{"compound": "a-SiO2 slab with 4.1 surface OH per nm²", "system": "reaction O-H* + Mo(MeCp)(CO)2(NO) → O-Mo(CO)2(NO)* + MeCpH (Mo(MeCp)(CO)2(NO) = dicarbonyl(methylcyclopentadienyl)(nitrosyl)molybdenum) at a full inhibitor layer of bis(dimethylamino)dimethylsilane (bound by SiMe2(NMe2)2 + H* → SiC4H12N* + C2H7N; 2.1 per nm²), less one molecule per cell,, A = 1.45 nm², P = 10 Pa", "method": "transition-state theory on ωB97M-V//r2SCAN+rVV10", "remark": "not checked against measurements; a higher saddle may lie on the way; an unconfirmed saddle; one patch of a glass that a learned potential made; the reference layer relaxed to a lower form; the slab has a lower form; with estimated vibrations", "log10 of the net turnover frequency in s⁻¹ at 150 °C, neglecting competing reactions": -14.9, "log10 of the net turnover frequency in s⁻¹ at 250 °C, neglecting competing reactions": -12.5, "log10 of the net turnover frequency in s⁻¹ at 350 °C, neglecting competing reactions": -10.8}
{"compound": "O-terminated TiN(111) (a complete O layer on the sites of the next N layer, H on a third of the O) carrying the product of O-H* + WF6 → O-WF5* + HF", "system": "reaction WF5* + H2 → WHF4* + HF, A = 0.93 nm², P = 10 Pa", "method": "transition-state theory on r2SCAN+rVV10", "remark": "not checked against measurements", "Ea(from adsorbed state, 250 °C) in the Arrhenius rate law [eV]": 1.75, "log10 of the forward prefactor in s⁻¹ at 250 °C, with the adsorbed state as the initial state": 9.7, "log10(k/s⁻¹) from the adsorbed state at 250 °C": -7.2, "log10(k_rev/s⁻¹) at 250 °C": 6.4, "log10 of the reaction probability at 250 °C": -19.4}
{"compound": "bare Ru(0001) surface", "system": "bis(ethylcyclopentadienyl)ruthenium adsorbed on a full inhibitor layer of acetone (bound by acetone → C3H5O* + ½ H2; 4.4 per nm²), in-plane cell area 1.57 nm²", "method": "transition-state theory on optB88-vdW//r2SCAN+rVV10", "remark": "not checked against measurements; with estimated vibrations", "Arrhenius Ea for molecular desorption at 250 °C [eV]": 0.82, "log10[k_des,mol (s⁻¹)] at 150 °C": 8.4, "log10[k_des,mol (s⁻¹)] at 250 °C": 10.3, "log10[k_des,mol (s⁻¹)] at 350 °C": 11.6}
{"compound": "amorphous WO3 with 4.1 OH per nm² (a model of tungsten's native oxide)", "system": "MoCl5 adsorbed on a full inhibitor layer of 3-hexyne (bound by hexyne + H* → C6H11*; 2.7 per nm²), 1.46 nm² cell, gas at 10 Pa", "method": "transition-state theory on rev-vdW-DF2//r2SCAN+rVV10", "remark": "not checked against measurements; one patch of a glass that a learned potential made; with estimated vibrations", "log₁₀ of the equilibrium fractional surface coverage of the undissociated molecule at 400 °C, reactions excluded": -8.5}
{"compound": "bare Cu(111)", "system": "reaction Ru(acac)2(CO)2 → C12H13O6Ru* + H* (by C-H scission; Ru(acac)2(CO)2 = bis(acetylacetonato)dicarbonylruthenium), 1.48 nm² cell", "method": "r2SCAN+rVV10", "remark": "this method missed its lab check on barriers", "apparent barrier (transition state vs. separated reactants) [eV]": -0.25}
{"compound": "bare amorphous HfO2 surface", "system": "reaction Ru(tmm)(CO)3 → Ru(tmm)(CO)2* + CO (Ru(tmm)(CO)3 = tricarbonyl(trimethylenemethane)ruthenium), in-plane cell area 1.19 nm²", "method": "r2SCAN+rVV10", "remark": "one patch of a glass that a learned potential made", "length of the Ru-O bond created by the reaction, measured in the product [Å]": 2.13}
{"compound": "hydroxylated (-111) surface of monoclinic ZrO2, with 4.5 bridging OH groups per nm²", "system": "reaction O-H* + Ru(EtCp)(NC4H4) → O-Ru(NC4H4)* + EtCpH (Ru(EtCp)(NC4H4) = (ethylcyclopentadienyl)(pyrrolyl)ruthenium), A = 1.33 nm², P = 10 Pa", "method": "transition-state theory on HSE06-D3(BJ)//r2SCAN+rVV10", "remark": "r2SCAN+rVV10 missed its lab check on sticking probabilities; a higher saddle may lie on the way", "log10(k/s⁻¹) from the adsorbed state at 250 °C": -7.0}
{"compound": "model native oxide of Mo: a-MoO3, 4.1 OH nm⁻²", "system": "reaction O-H* + Ru(EtCp)2 → O-Ru(EtCp)* + EtCpH (Ru(EtCp)2 = bis(ethylcyclopentadienyl)ruthenium) at a full inhibitor layer of aniline (bound by aniline + OH* → C6H6N* + H2O; 2.7 per nm²), less one molecule per cell,, in-plane cell area 1.46 nm²", "method": "r2SCAN+rVV10", "remark": "not checked against measurements; an unconfirmed saddle; one patch of a glass that a learned potential made", "apparent barrier (transition state vs. separated reactants) [eV]": -0.55, "surface reaction barrier starting from the adsorbed state [eV]": 0.42, "TS energy on the inhibited surface relative to that on the uninhibited surface, each at its best site [eV]": -0.42}
{"compound": "a-Ta2O5 (4.7 OH/nm²) bearing O-MoO2Br* from O-H* + MoO2Br2 → O-MoO2Br* + HBr", "system": "reaction MoO2Br* + H2 → MoHOBr(OH)*, in-plane cell area 1.27 nm²", "method": "r2SCAN+rVV10", "remark": "one patch of a glass that a learned potential made; the precursor's own reaction is doubtful; the reference surface relaxed to a lower form; the slab has a lower form", "length of the H-O bond created by the reaction, measured in the product [Å]": 0.97, "length of the Mo-H bond created by the reaction, measured in the product [Å]": 1.69}
{"compound": "bare Mo(110) surface", "system": "reaction CoCp(CO)2 → Co(C5H5)(CO)* + CO* (CoCp(CO)2 = dicarbonyl(cyclopentadienyl)cobalt), in-plane cell area 1.12 nm²", "method": "RPBE//r2SCAN+rVV10", "remark": "r2SCAN+rVV10 missed its lab check on barriers; a structure isn't fully relaxed; the adsorbed molecule has a nearly broken bond", "surface reaction barrier starting from the adsorbed state [eV]": -0.07}
{"compound": "a-Al2O3 slab with 7.2 surface OH per nm²", "system": "reaction SiMe2(NMe2)2 → SiMe2(NMe2)* + NMe2* (with one of the surface's OH pulled off it and onto the Si in the product's settled form, so that the unit has no bond to the surface; SiMe2(NMe2)2 = bis(dimethylamino)dimethylsilane), in-plane cell area 1.11 nm²", "method": "rev-vdW-DF2//r2SCAN+rVV10", "remark": "r2SCAN+rVV10 missed its lab check on barriers; one patch of a glass that a learned potential made; other bonds change too; the saddle covers only part of the step; the slab has a lower form", "surface reaction barrier starting from the adsorbed state [eV]": 1.74, "apparent barrier (transition state vs. separated reactants) [eV]": 0.48}
{"compound": "bare β-Mo2N(001)", "system": "reaction SiMe3(NMe2) → SiMe3* + NMe2* (SiMe3(NMe2) = (dimethylamino)trimethylsilane), in-plane cell area 1.44 nm²", "method": "r2SCAN+rVV10", "remark": "r2SCAN+rVV10's magnetism here may be an artefact; the slab has a lower form", "Si–N separation at the saddle point for the bond that breaks [Å]": 2.02, "lower limit on the imaginary-mode wavenumber at the TS [cm⁻¹]": 100}
{"compound": "bare Co(0001) surface", "system": "reaction C6H17N2Si* → CH2* + C5H15N2Si* at a full inhibitor layer of bis(dimethylamino)dimethylsilane (bound by SiMe2(NMe2)2 → SiC6H17N2* + ½ H2; 0.7 per nm²), in-plane cell area 1.47 nm²", "method": "rev-vdW-DF2//r2SCAN+rVV10", "remark": "r2SCAN+rVV10 missed its lab check on layers' densities and losses", "ΔE‡ [eV]": 0.13}
{"compound": "bare W(110)", "system": "reaction HfCl4 → HfCl3* + Cl* at a full inhibitor layer of CF3C2H4SH (bound by CF3C2H4SH → C3H4SF3* + ½ H2; 6.1 per nm²), 1.48 nm² cell", "method": "optB88-vdW//r2SCAN+rVV10", "remark": "not checked against measurements; a higher saddle may lie on the way; an inhibitor lifts off the surface, over an unknown barrier; from a constrained structure, not a true saddle; includes a rearrangement of the surface; the inhibitors move aside, over an unknown barrier; the top may be a constrained point on the way into the layer", "apparent barrier (transition state vs. separated reactants) [eV]": 2.74, "TS energy on the inhibited surface relative to that on the uninhibited surface, each at its best site [eV]": 5.18}
{"compound": "amorphous Si3N4 with 4.3×10¹⁴ cm⁻² NH2 and 4.3×10¹⁴ cm⁻² NH", "system": "reaction N-H* + HfCl4 → N-HfCl3* + HCl at a full inhibitor layer of phenol (bound by phenol → C6H5O* + H*; 1.7 per nm²), less one molecule per cell,, A = 1.16 nm², P = 10 Pa", "method": "transition-state theory on r2SCAN+rVV10", "remark": "not checked against measurements; its edge-sharing tetrahedra may be unusually reactive; one patch of a glass that a learned potential made; the slab has a lower form; with estimated vibrations", "log10 of the net turnover frequency in s⁻¹ at 150 °C, neglecting competing reactions": 2.9, "log10 of the net turnover frequency in s⁻¹ at 250 °C, neglecting competing reactions": 4.1, "log10 of the net turnover frequency in s⁻¹ at 350 °C, neglecting competing reactions": 4.1}
{"compound": "4H-SiC(0001), with one OH on each top Si atom", "system": "reaction O-H* + RuCp2 → O-Ru(C5H5)* + CpH (RuCp2 = bis(cyclopentadienyl)ruthenium), 0.98 nm² cell, gas at 10 Pa", "method": "transition-state theory on HSE06-D3(BJ)//r2SCAN+rVV10", "remark": "not checked against measurements; on the hexagonally stacked one of this polytype's two terraces", "Arrhenius activation energy for desorption of the gaseous product at 250 °C [eV]": 0.30, "log10 of the rate coefficient for desorption of the gaseous product in s⁻¹ at 250 °C": 12.6}